Calculated properties

| Formula | Case | Method | Remark | E_HOMO − E_vac (atom side) [eV] | LUMO energy relative to the vacuum level on the atom's side [eV] |
|---|---|---|---|---|---|
| one Li atom on free-standing monolayer 1H-MoS2 with O in place of one S of the upper face | where it lands from above, in a periodic sheet of 81 atoms | r2SCAN+rVV10 | the spin state depends on the k-mesh | -4.15 | -4.07 |
| single Ag atom on free-standing monolayer 1H-WS2 with a V_WS6 vacancy complex (one W and its six S neighbours missing) | adsorption site, 74-atom periodic sheet | r2SCAN+rVV10 | - | -5.69 | -5.36 |
| one Re atom on a free-standing 1H-WS2 monolayer with a top-bottom S vacancy pair at the closest possible separation | adsorption site, 79-atom periodic sheet | HSE06+rVV10 on r2SCAN+rVV10 geometries | - | -5.78 | -3.98 |
| lone Pd adatom on a suspended 1H-MoS2 sheet, one layer thick, strained 2% in biaxial tension, with two nearest S vacancies on opposite surfaces | adsorption site, 79-atom periodic sheet | r2SCAN+rVV10 | - | -5.81 | -4.80 |
| one cesium atom on an unsupported, defect-free monolayer of 1T-HfSe2 | adsorption site, 48-atom periodic sheet | HSE06+rVV10 on r2SCAN+rVV10 geometries | the spin state depends on the k-mesh | -3.73 | -3.50 |
| individual Fe atom on a free-standing 1H-MoSe2 membrane with a single-atom Mo vacancy | adsorption site, 80-atom periodic sheet | r2SCAN+rVV10 | - | -5.08 | -4.64 |
| Mo single atom on free-standing 1L h-BN with a four-atom vacancy cluster (one N plus three neighbours) terminated by 6 H, one per rim atom | adsorption site, 74-atom periodic sheet | r2SCAN+rVV10 | - | -4.72 | -1.75 |
| individual Li atom on a free-standing 1H-MoSe2 membrane with a single-atom Mo vacancy | adsorption site, 80-atom periodic sheet | HSE06+rVV10 on r2SCAN+rVV10 geometries | - | -5.61 | -4.94 |
| Pd adatom on free-standing single-layer hexagonal BN with a four-atom vacancy (one N plus its three nearest neighbours) and 6 O-substituted rim atoms | adsorption site, 68-atom periodic sheet | r2SCAN+rVV10 | - | -2.53 | -1.22 |
| Co adatom on a free-standing 1H-WS2 monolayer containing a single top-layer S vacancy | at the site where it settles coming from above, 80 atoms per repeat unit of the sheet | r2SCAN+rVV10 | - | -5.37 | -4.27 |
| lone Fe atom on a substrate-free pristine 1H-WSe2 single layer | adsorption site, 81-atom periodic sheet | r2SCAN+rVV10 | - | -4.41 | -3.49 |
| one Co atom on free-standing monolayer 1H-WSe2 with two neighbouring empty Se columns | where it lands, in a periodic sheet of 77 atoms | r2SCAN+rVV10 | - | -5.10 | -4.51 |
| single Ag atom on suspended single-layer GaS with one V_S in the top face | at the site where it settles coming from above, 63 atoms per repeat unit of the sheet | r2SCAN+rVV10 | - | -4.48 | -3.94 |
| single Cr atom on free-standing monolayer 1H-WS2 with one S of the top layer substituted by O | at the site where it settles coming from above, 81 atoms per repeat unit of the sheet | r2SCAN+rVV10 | - | -4.24 | -3.99 |
| isolated Fe atom on suspended single-layer h-BN with a V_B defect whose 3 nearest-neighbour atoms are replaced by O | adsorption site, 71-atom periodic sheet | HSE06+rVV10 on r2SCAN+rVV10 geometries | - | -3.56 | -1.58 |
| one Mo atom on free-standing pristine monolayer 1T-HfS2 | where it lands, in a periodic sheet of 48 atoms | r2SCAN+rVV10 | - | -5.82 | -4.57 |